DFT results

Task: estimate the GFN1-xTB (tight binding) result for ordered GaP0.4As0.4Sb0.2 (space group R3m, #160) (+3% biaxial strain in the (0001) plane, other dimensions held).
Answer: energy relative to the unstrained structure 18.25 meV/atom and average in-plane stress (σxx + σyy)/2 (tensile > 0) 3.720 GPa

Task: estimate the CHGNet 0.3.0 (machine-learned potential) result for zinc-blende CdS (space group F-43m) (+3% biaxial strain in the (001) plane).
Answer: energy relative to the unstrained structure 4.156 meV/atom and average in-plane stress (σxx + σyy)/2 (tensile > 0) 0.883 GPa

Q: What does rigid-ion Morse (force field) give for GeO8Ti2Zr (space group Cm, #8) (+3% shear strain between [100] and [010])?
A: The energy relative to the unstrained structure is 1.736 meV/atom and the shear stress σs is 1.559 GPa.

Q: What does DFT (PBE) give for ordered Ga0.5Al0.5N (space group P3m1, #156) (-0.5% biaxial strain in the (0001) plane)?
A: The energy relative to the unstrained structure is 0.785 meV/atom and the average in-plane stress (σxx + σyy)/2 (tensile > 0) is -2.177 GPa.

Task: estimate the DFT (PBE) result for BiGa2InO6 (space group R3, #146) (+1.2% shear strain between [1-100] and [0001]).
Answer: energy relative to the unstrained structure 0.282 meV/atom, shear stress σs 0.607 GPa and directionally averaged hole effective mass (harmonic mean) 2.188 m_0

Task: estimate the SevenNet-l3i5+D3(BJ) (machine-learned potential) result for ordered MoSSe0.25Te0.75 (space group Cm, #8) (-1.6% biaxial strain in the (100) plane).
Answer: energy relative to the unstrained structure 5.962 meV/atom and average in-plane stress (σxx + σyy)/2 (tensile > 0) -3.036 GPa

Task: estimate the rev-vdW-DF2 result for D019 Ti3Ga (space group P63/mmc) (-1.5% uniaxial strain along [11-20]).
Answer: energy relative to the unstrained structure 1.237 meV/atom and σ (uniaxial, tension positive) -1.929 GPa

Q: What does PET-OMAD-S (machine-learned potential) give for ordered Sb0.5PAs0.5Ga (space group Imm2, #44) (-3% biaxial strain in the (100) plane, other dimensions held)?
A: The energy relative to the unstrained structure is 19.29 meV/atom and the average in-plane stress (σxx + σyy)/2 (tensile > 0) is -5.059 GPa.

Task: estimate the PET-MAD-S 1.6 (machine-learned potential) result for GeO6SiW (space group P2, #3) (-1% biaxial strain in the (001) plane).
Answer: energy relative to the unstrained structure 1.471 meV/atom and average in-plane stress (σxx + σyy)/2 (tensile > 0) -1.472 GPa

Task: estimate the GFN1-xTB (tight binding) result for hexagonal InN (-4.5% biaxial strain in the (10-10) plane).
Answer: energy relative to the unstrained structure 28.87 meV/atom and average in-plane stress (σxx + σyy)/2 (tensile > 0) -6.036 GPa

Q: What does rev-vdW-DF2 give for PbWS2Se2 (space group P2/m) (+1.6% uniaxial strain along [001])?
A: The energy relative to the unstrained structure is 1.304 meV/atom and the σ (uniaxial, tension positive) is 0.988 GPa.

Q: What does r2SCAN meta-GGA give for Se4SnTa (space group P2/m, #10) (+1.5% uniaxial strain along [001]) (remark: doubtful: it includes the strain energy of another functional's geometry)?
A: The energy relative to the unstrained structure is 2.099 meV/atom.

Q: What does PBE+D3(BJ) give for ordered Cd0.5Zn0.5S0.5Se0.5 (space group P3m1, #156) (+3.38% shear strain between [0001] and [11-20])?
A: The energy relative to the unstrained structure is 1.350 meV/atom and the shear stress σs is 0.509 GPa.

Task: estimate the PET-OMAD-S (machine-learned potential) result for cubic CsPbBr3 (space group Pm-3m) (-1.5% uniaxial strain along [110]).
Answer: energy relative to the unstrained structure 0.270 meV/atom and σ (uniaxial, tension positive) -0.149 GPa

Q: What does MACE-MPA-0 (machine-learned potential) give for an isolated sheet of ordered WSe1.5Te0.5 (+3.2% biaxial strain in its plane)?
A: The energy relative to the unstrained structure is 28.85 meV/atom and the avg. in-plane σ2D (tension > 0) is 4.127 N/m.

Q: What does MACE-MPA-0 (machine-learned potential) give for C (space group Fd-3m) (-2% biaxial strain in the (001) plane)?
A: The energy relative to the unstrained structure is 12.56 meV/atom and the average in-plane stress (σxx + σyy)/2 (tensile > 0) is -18.36 GPa.

Task: estimate the Stillinger-Weber (force field) result for ordered Hg0.5Zn0.5S (space group R3m, #160) (-0.8% biaxial strain in the (11-20) plane).
Answer: energy relative to the unstrained structure 1.214 meV/atom and average in-plane stress (σxx + σyy)/2 (tensile > 0) -1.097 GPa

Task: estimate the PET-OMAD-S (machine-learned potential) result for Sr4ScNbO8 (space group C2/m) (+0.5% uniaxial strain along [010]).
Answer: energy relative to the unstrained structure 0.243 meV/atom and σ (uniaxial, tension positive) 1.103 GPa

Q: What does DFT (PBEsol) give for B4Ce2Pt3Ru3 (space group P6/mmm, #191) (+1.5% uniaxial strain along [0001], other dimensions held)?
A: The energy relative to the unstrained structure is 2.975 meV/atom and the σ (uniaxial, tension positive) is 4.314 GPa.

Q: What does MACE-MPA-0 (machine-learned potential) give for NiAuSn8 (space group C222) (+2% biaxial strain in the (001) plane)?
A: The energy relative to the unstrained structure is 5.197 meV/atom and the average in-plane stress (σxx + σyy)/2 (tensile > 0) is 1.626 GPa.

Task: estimate the PBE+D3(BJ) result for Mo3S8Sn (space group Pmm2, #25) (+2.4% biaxial strain in the (010) plane, other dimensions held).
Answer: energy relative to the unstrained structure 13.74 meV/atom and average in-plane stress (σxx + σyy)/2 (tensile > 0) 4.916 GPa

Task: estimate the PET-OMat-S (machine-learned potential) result for alpha-O3Ti2 (+0.5% uniaxial strain along [11-20]).
Answer: energy relative to the unstrained structure 0.154 meV/atom and σ (uniaxial, tension positive) 0.923 GPa

Task: estimate the MACE-MPA-0 (machine-learned potential) result for Ga9In2N12Y (space group P1, #1) (-1.5% biaxial strain in the (010) plane).
Answer: energy relative to the unstrained structure 4.805 meV/atom and average in-plane stress (σxx + σyy)/2 (tensile > 0) -4.091 GPa

Q: What does DFT (PBE) give for CaCO3 (space group Ama2) (-1% biaxial strain in the (001) plane)?
A: The energy relative to the unstrained structure is 0.963 meV/atom and the average in-plane stress (σxx + σyy)/2 (tensile > 0) is -0.995 GPa.